Computed values

[DFT (r2SCAN)] Sr5Pd2In (No. 140), (101) surface plane, Sr-terminated, with Sr and Pd beneath: work function = 2.3 eV
[r2SCAN on a learned potential's paths] Rh5Ge7 (No. 107), interstitial Ge (Ge_i) diffusion, path: the easiest that leads in all three directions: migration energy for three-dimensional diffusion = 0.33 eV
[r2SCAN+rVV10] SrGa2Sb2 (No. 166), (0001) surface plane, Ga-terminated, with Sb beneath: direction-averaged surface stress (tensile positive) = -0.2 N/m
[hybrid DFT (HSE06)] α-quartz SiO2 (No. 154), Al–Li defect pair (Al_Si–Li_i): E_b (positive means attraction) for (Al_Si-Li_i)^+1 formed from Al_Si^0 + Li_i^+1 = 0.31 eV, E_b (positive means attraction) for (Al_Si-Li_i)^0 formed from Al_Si^-1 + Li_i^+1 = 1.36 eV
[DFT (r2SCAN)] CaAg2Ge2 (I4/mmm), dilute P solute (remark: it replaces Ge; with a chemical potential of -0.09 eV for the replaced atom): impurity solution energy relative to its pure element = -0.60 eV
[r2SCAN+rVV10 with HSE06 band edges] BaAl2Te4 (No. 125), Si incorporated on the Al sublattice (Si_Al), site 2c at 0.75 0.25 0, in the growth that favours it most: defect formation energy at mid-gap = 0.32 eV
[r2SCAN with HSE06 band edges] hexagonal Li3P, Ge incorporated on the P sublattice (Ge_P), in the growth that favours it most: defect formation energy at mid-gap = 0.85 eV
[r2SCAN+rVV10] AgAlTe2 (I-42d), (101) surface, ending in Te over Al and, on the other side, ending in Ag over Te: mean surface energy γ = 0.45 J m-2, mean tensile surface stress averaged over in-plane directions = 0.1 N/m
[DFT (r2SCAN)] Ga4TiO8 (No. 12), (71-1) surface plane, Ga4TiO8-terminated, with Ga4TiO8 beneath, from the bulk band edges: CBM depth below vacuum = 4.9 eV
[hybrid DFT (HSE06)] RbBa4Sb3O (No. 140), (112) surface plane, terminated by a half-occupied layer of Rb2O2, with Ba beneath, from the bulk band edges: VBM depth below vacuum = 2.5 eV
[r2SCAN+rVV10] RbNbOBr2Cl2 (No. 5): energy above the convex hull = 13 meV/atom, cohesion energy = 4.20 eV/atom, mass per unit volume = 3.74 g cm⁻³
[r2SCAN with HSE06 band edges] Ba2MgSi2O7 (No. 113), Al incorporated on the Mg sublattice (Al_Mg): photoluminescence linewidth at 300 K for recombination of a valence-band hole with the defect in charge state 0 = 0.76 eV